1. boron incorporated interstitially at the coincidence phase boundary between Si-terminated, (111)-oriented CoSi2 and (0001)-oriented ruthenium, most stable site, one solute atom per 0.86 nm², matched at 7:13 surface cells, rotated by 5.2°, Ru strained by 2% and 2%: DFT (r2SCAN) (remark: an idealized interface, with no sites tried inside the Ru) shortest B–Ru interatomic distance involving the solute 2.01 Å, net atomic charge of the B solute (Bader) -0.12 e, atomic volume of the B solute (Voronoi) 8.8 Å^3
2. B at the (10-11)[1-210] symmetric tilt grain boundary in hcp Ru, most stable site, one solute atom per 0.66 nm²: DFT (r2SCAN) shortest B–Ru interatomic distance involving the solute 2.02 Å, net atomic charge of the B solute (Bader) -0.09 e, atomic volume of the B solute (Voronoi) 9.0 Å^3